DFT results

ordered KI₀.₅Br₀.₂₅Cl₀.₂₅ (I4/mmm, no. 139) by GGA-PBEsol (remark: doubtful: the cell and its end members may not have kept one structure) => enthalpy of mixing ΔH_mix from the Im-3m end members K₄Br₃Cl and K₄I₃Cl 10.03 meV atom⁻¹